Within revPBE+D3(BJ), trigonal ordered InSe0.5S0.5 (space group P-3m1) is found to have a lowest optical phonon at the zone centre (negative if imaginary) of 23.05 cm⁻¹.
Within DFT-PBE, monoclinic Ga3Sn (space group Cm) is found to have a lowest optical phonon at the zone centre (negative if imaginary) of 47.97 cm⁻¹.
monoclinic SrLaPd4As4 (space group C2/m) was studied in DFT-PBEsol, where its lowest optical phonon at the zone centre (negative if imaginary) equals 35.36 cm⁻¹.
Within PET-MAD-S 1.6 (machine-learned potential), orthorhombic ordered ThSi0.5Ge0.5 (space group Pmc21) is found to have a lowest optical phonon at the zone centre (negative if imaginary) of 73.18 cm⁻¹.
rhombohedral InGaSbBi (space group R3m) was studied in PET-MAD-S 1.6 (machine-learned potential), where its lowest optical phonon at the zone centre (negative if imaginary) equals 37.21 cm⁻¹.
Within DFT-PBE, tetragonal ordered Ta0.5Nb0.5Ru (space group P4/mmm) is found to have a lowest optical phonon at the zone centre (negative if imaginary) of 108.2 cm⁻¹.
orthorhombic CrGeTe2 (space group Pnnm) was studied in PET-OMat-S (machine-learned potential), where its lowest optical phonon at the zone centre (negative if imaginary) equals -28.11 cm⁻¹.
monoclinic VSn4S10 (space group C2/m) was studied in PET-OMat-S+D3(BJ) (machine-learned potential), where its lowest optical phonon at the zone centre (negative if imaginary) equals -77.01 cm⁻¹.
Within PET-OMAD-S (machine-learned potential), monoclinic ordered InP0.5As0.25Sb0.25 (space group Cm) is found to have a lowest optical phonon at the zone centre (negative if imaginary) of 37.15 cm⁻¹.
CdMnTe2 (space group P3m1) was studied in DFT-PBEsol (remark: not the ground state), where its lowest optical phonon at the zone centre (negative if imaginary) equals 30.91 cm⁻¹.
tetragonal Fe2CoNi (space group I4/mmm) was studied in MEAM (force field) (remark: doubtful: it relaxed to a cell whose proportions differ from the given one's by over 8%), where its lowest optical phonon at the zone centre (negative if imaginary) equals 167.3 cm⁻¹.
rhombohedral ordered In0.4Ga0.2Al0.4As (space group R3m) was studied in PET-MAD-S 1.6 (machine-learned potential), where its lowest optical phonon at the zone centre (negative if imaginary) equals 36.88 cm⁻¹.